First-principles data

Compound & Symmetry & Case & Method & Result \\
\hline
MgGa₂HfO₆ (magnesium gallium hafnium oxide) & R3, no. 146 & - & DFT (r2SCAN) & unit-cell parameter a 5.130 Å; c lattice constant 13.78 Å \\
Ca₂MgPt₄Si₃ (calcium magnesium platinum silicide) & P4̄m2, no. 115 & Pb(Si) defect (4-fold site), 1 in every 12 substituted & DFT (r2SCAN) & unit-cell parameter a 4.198 Å; c lattice constant 10.41 Å; average of the 4 shortest interatomic distances from the doping site 2.878 Å; change in average atomic volume 2.135 % \\